Crystal, Symmetry, System, Functional, Result
CuAl2S4, -, "2D slab, bilayer, 0° twist, S atop Cu", PBE+D3(BJ), a-axis length 3.547 Å; average nearest-neighbor distance 2.263 Å; thickness t measured between outermost atomic centres 21.00 Å; center-to-center interlayer distance 11.88 Å
WS2, -, "2D slab, bilayer, one layer rotated by 180°, S directly above S", rev-vdW-DF2, a-axis length 3.169 Å; average nearest-neighbor distance 2.416 Å; thickness t measured between outermost atomic centres 9.947 Å; center-to-center interlayer distance 6.790 Å
Zn2SeTe, Pmn2_1, -, DFT-PBEsol, a-axis length 4.126 Å; b lattice parameter 7.142 Å; c 6.771 Å; density 5.615 g/cm³; average nearest-neighbor distance 2.483 Å; mean Te–neighbor distance (4 nearest neighbors) 2.598 Å
TiSe2, -, "2D slab, bilayer, parallel stacking, Se over Se", PBE+D3(BJ), a-axis length 3.444 Å; average nearest-neighbor distance 2.565 Å; thickness t measured between outermost atomic centres 9.971 Å; center-to-center interlayer distance 6.718 Å
ZrCl, -, "2D slab, bilayer, 0° twist, Cl atop Zr", PBE+D3(BJ), a-axis length 3.396 Å; average nearest-neighbor distance 2.622 Å; thickness t measured between outermost atomic centres 14.73 Å; center-to-center interlayer distance 8.869 Å
Sc2ZrAs2S2, Pmmm, -, DFT-PBEsol, a-axis length 5.171 Å; b lattice parameter 5.275 Å; c 5.305 Å; density 4.534 g/cm³; average nearest-neighbor distance 2.593 Å; mean S–neighbor distance (4 nearest neighbors) 2.615 Å
SnSe2, -, "2D slab, bilayer, one layer rotated by 180°, Se directly above Se", r2SCAN+D3(BJ), a-axis length 3.817 Å; average nearest-neighbor distance 2.711 Å; thickness t measured between outermost atomic centres 10.19 Å; center-to-center interlayer distance 7.033 Å
GeBi2SeTe3, -, 2D slab, rev-vdW-DF2, a-axis length 4.252 Å; average nearest-neighbor distance 2.996 Å; thickness t measured between outermost atomic centres 11.04 Å
BaLaSi4, P6/mmm, -, DFT-PBEsol, a-axis length 4.121 Å; c 9.267 Å; density 4.734 g/cm³; average nearest-neighbor distance 2.694 Å; mean Si–neighbor distance (3 nearest neighbors) 2.379 Å
GeSe, -, "2D slab, bilayer, 0° twist, Ge atop Se", rev-vdW-DF2, a-axis length 3.638 Å; average nearest-neighbor distance 2.549 Å; thickness t measured between outermost atomic centres 6.808 Å; center-to-center interlayer distance 5.364 Å
GeBiSbTe4, -, sheet, rev-vdW-DF2, a-axis length 4.271 Å; average nearest-neighbor distance 3.000 Å; thickness t measured between outermost atomic centres 11.24 Å
VTe2, -, "2D slab, bilayer, 0° twist, Te atop V", PBE+D3(BJ), a-axis length 3.510 Å; average nearest-neighbor distance 2.679 Å; thickness t measured between outermost atomic centres 10.23 Å; center-to-center interlayer distance 6.715 Å
PtO2, -, "2D slab, bilayer, parallel stacking, O over O", PBE+D3(BJ), a-axis length 3.139 Å; average nearest-neighbor distance 2.046 Å; thickness t measured between outermost atomic centres 6.746 Å; center-to-center interlayer distance 4.845 Å
HgZnSSe, R3m, -, DFT-PBEsol, a-axis length 4.072 Å; c 19.95 Å; density 6.555 g/cm³; average nearest-neighbor distance 2.405 Å; mean S–neighbor distance (4 nearest neighbors) 2.478 Å
WSeTe, -, "2D slab, bilayer, one layer rotated by 180°, Te directly above Se", PBE+D3(BJ), a-axis length 3.386 Å; average nearest-neighbor distance 2.603 Å; thickness t measured between outermost atomic centres 10.78 Å; center-to-center interlayer distance 7.265 Å
SnS2, -, "2D slab, bilayer, one layer rotated by 180°, S directly above S", PBE+D3(BJ), a-axis length 3.661 Å; average nearest-neighbor distance 2.583 Å; thickness t measured between outermost atomic centres 9.584 Å; center-to-center interlayer distance 6.614 Å